crystal & space group & case & functional & remark & result \\
\hline
tetragonal Ti$_{2}$CN & I4$_{1}$/amd, no. 141 & diffusion of interstitial Cd, ordered alloy & optB86b-vdW on r2SCAN geometries & not checked against measurements & migration energy along [100] 2.03 eV; 3D migration barrier 2.35 eV; highest saddle-point energy along the Cd diffusion path relative to bulk Cd 13.58 eV; relative energy of the true interstitial configuration, referenced to the most stable configuration with the atom on a host site 1.25 eV; migration barrier for purely interstitial diffusion, without occupying a host lattice site 0.78 eV \\
transition state in the aqueous oxidation of the Ge-Ge bond of Ge(GeH3)3-GeH3 (a cluster model of germanium) by ClO⁻ & - & 3 further explicit waters, etchant at 1 mol/L, one-step oxidation; at this point: 2 Ge-O bonds form, Ge-Ge breaks and O-Cl breaks & B3LYP-D4/C-PCM & - & Ge–Ge distance to the leaving group 2.578 Å; magnitude of the imaginary vibrational frequency 410 cm⁻¹; Ge···O distance for the bond being formed 2.600 Å; attack angle relative to the bond to the leaving group 47 degrees \\
freestanding (001)-oriented HfO$_{2}$ thin film 6 cation layers thick, cut from the ferroelectric orthorhombic Pca2_1 phase & - & polar axis c, 1×2 cell, with 2 × (OH⁻ added on the positive face and H⁺ added on the negative face), doped with 1 N for O and 1 F for O per 52 Å² cell, dopants in the middle layers & r2SCAN+rVV10 & not checked against measurements & mean doping-induced bond-vector change in cation layer 1 from the positive polar face 0.05 Å; mean doping-induced bond-vector change in cation layer 2 from the positive polar face 0.08 Å; mean doping-induced bond-vector change in cation layer 3 from the positive polar face 0.12 Å; mean doping-induced bond-vector change in cation layer 4 from the positive polar face 0.05 Å; mean doping-induced bond-vector change in cation layer 5 from the positive polar face 0.02 Å; mean doping-induced bond-vector change in cation layer 6 from the positive polar face 0.01 Å \\
the reaction SiH2I* → SiH2* + I* on Co/Si-terminated CoSi2(110) & - & - & harmonic transition-state theory on r2SCAN+rVV10//rev-vdW-DF2 & the same calculation in rev-vdW-DF2 missed its lab check on barriers & log10 k$_{f}$(200 °C) in s⁻¹ 13.0; log10 k$_{f}$(300 °C) in s⁻¹ 12.9; log10 k$_{f}$(400 °C) in s⁻¹ 12.9; log10 k$_{b}$ (s⁻¹ per site, unit coverages) at 300 °C 8.3 \\
W & Im$\bar{3}$m, no. 229 & ordered Ru-for-W substitution (1 per 16 W sites), W$_{15}$Ru (Pm-3m), neutral cell, [100] uniaxial tension with lateral and shear stresses relaxed & RPBE & not checked against measurements; earlier instabilities weren't tested & theoretical tensile strength, taken at the first true-stress peak 23.8 GPa; engineering tensile strain at peak stress 12.5 %; relative change in theoretical tensile strength σ$_{th}$ vs. the pure host -13.0 % \\
Ti substituted on the Al site at the Al$_{3}$Sc (L1₂) Σ3 (112)[1$\bar{1}$0] symmetric tilt boundary & - & number of solute atoms per unit GB area = 0.61 nm⁻² & PBEsol & not checked against measurements & most-stable-site segregation energy, bulk Al$_{3}$Sc same-site reference, negative when bound -1.25 eV \\
freestanding (100)-oriented ZrO$_{2}$ thin film 6 cation layers thick, cut from the ferroelectric orthorhombic Pca2_1 phase & - & polar axis c, bare 1×2 supercell (51 Å²), 1 Al_Zr and 1 F_O in the second cation layer & one-shot HSE06 on r2SCAN+rVV10 orbitals and geometries & not checked against measurements; the k-mesh can miss a band edge & ionisation energy at the face closer to the dopants 8.69 eV; ionisation potential of the surface furthest from the dopants 8.35 eV; electron affinity χ on the dopant side 3.47 eV; electron affinity E$_{ea}$ of the film face away from the dopants 3.12 eV; calculated E$_{gap}$ (counting any surface states) 5.22 eV \\
porous OSG (SiCOH) with CH3/Si = 2/3 (Si$_{27}$C$_{18}$O$_{45}$H$_{54}$ cell) & - & reaction Si-CH3 + HBr → Si-Br + CH4 of one molecule with one Si-CH3 bond, one representative bond, no molecule present yet, d(Si–C) = 1.84 Å, attacked Si bound to 3 O + 1 C, leaving C to 3 H + 1 Si, angles to the bond at C = 110°, 111°, 112° & r2SCAN+rVV10 & the glass is a bond-switching model & Bader charge on the attacked Si atom 3.16 e; QTAIM charge of the leaving C atom -0.73 e \\
amorphous InGaZnO4 of low density (4.75 g/cm³) & - & O atom (neighbours Ga at 1.82 Å (which has 4 O), Ga at 1.85 Å (4 O), In at 2.15 Å (5 O); 3.75 Å from the defect) at an O vacancy (charge +2; the missing O was bonded to 1 In, 1 Ga and 2 Zn; nearest metals Zn at 1.9 Å, Ga at 2.2 Å, In at 2.6 Å, Zn at 2.7 Å and Zn at 3.0 Å), 1 eV broadening, energy scale calibrated to ZnO's measured peak & LAK with a full core hole on r2SCAN geometries & such values missed their lab check; a learned potential made the glass; includes a lasting rearrangement of the glass & E$_{onset}$ (O K-edge, σ = 0.25 Mb) 532.16 eV; spectral centroid E$_{c}$ of the oxygen K-edge absorption in the range 528 to 548 eV 538.98 eV; X-ray absorption peak energy E$_{p}$ (O K edge, 1st of 5 peaks) 535.1 eV; energy position of oxygen K-edge XANES peak 2 of 5 536.8 eV; O K-edge absorption peak energy (3rd of 5 peaks) 542.9 eV; 4th peak energy in O K-XANES (of 5 peaks) 545.2 eV \\
amorphous SiO2 with 4.1 OH per nm² & - & band of the O-H stretch of OH bonded to Hf and Si (one mode per cell) at the reacting site before the step O-H* + O-Hf(OMe)3* → (O)2Hf(OMe)2* + MeOH (earlier: Hf(OMe)4 monomer binds at O-H and loses OMe as MeOH), 1.5 nm² cell & PBEsol & one small patch, and a learned potential made the glass & average length of the bonds undergoing the stretching vibration 0.975 Å \\
gaseous VCl3(OSiMe3) & - & name: trichloro(trimethylsiloxo)vanadium & B2GP-PLYP-D3(BJ)//ωB97X-D3(BJ) & not checked against measurements & vertical IP 7.73 eV; adiabatic ionization energy 7.49 eV; vertical EA 2.40 eV; adiabatic electron affinity EA_ad 3.13 eV; vertical detachment energy of the anion 3.64 eV \\
AlN(10$\bar{1}$0) with NH$_{2}$ and H coadsorbed one per site on all first-layer Al and N atoms respectively & - & band of the N-H stretch of weakly hydrogen-bonded NH bonded to Al and Hf (one mode per cell) at the reacting site after the step N-H* + Hf(NEtMe)4 → N-Hf(NEtMe)3* + HNEtMe, A$_{cell}$ = 0.9 nm² & r2SCAN+rVV10 & not checked against measurements; noisy force constants; the product may have lower forms & out-of-plane IR intensity per cell 0.7 km/mol \\